polar orthorhombic (Pca21) HfO2 with Sr on 3.12% of the cation sites and Ta on 6.25% of the cation sites, stress-free, one quasi-random Hf29Ta2SrO64 cell, single domain, axis 1 the long one and 3 along the polarization as counted from fluorite
functional: HSE06 hybrid DFT
remark: not checked against measurements
elastic constant C11: 356 GPa
elastic constant C22: 408 GPa
elastic constant C33: 397 GPa
elastic constant C23: 131 GPa
elastic constant C13: 101 GPa
elastic constant C12: 137 GPa

magnesium-doped wurtzite ZnS (41.7% of cation sites), stress-free, one quasi-random Zn28Mg20S48 cell, single domain
functional: GGA-PBEsol
remark: not checked against measurements
elastic constant C11: 104 GPa
elastic constant C12: 55 GPa
elastic constant C13: 46 GPa
elastic constant C33: 115 GPa
elastic constant C44: 22 GPa

polar orthorhombic (Pca2_1) Hf0.5Zr0.5O2, Ga on 3.12% of cation sites, Sc on 3.12% of cation sites, compensating O vacancies on 1.56% of O sites, stress-free, one quasi-random Hf15Zr15GaScO63 cell, single domain, axis 1 the long one and 3 along the polarization as counted from fluorite
functional: DFT-LDA
remark: not checked against measurements
elastic constant C11: 386 GPa
elastic constant C22: 399 GPa
elastic constant C33: 394 GPa
elastic constant C23: 138 GPa
elastic constant C13: 127 GPa
elastic constant C12: 162 GPa